First-principles data

ωB97M-V//ωB97X-D3(BJ) predicts that the gas-phase dissociative ionization e⁻ + BMe3 → BMe2⁺ + CH3 + 2 e⁻ (remark: not checked against measurements) has a thermodynamic threshold energy at 0 K of 10.35 eV.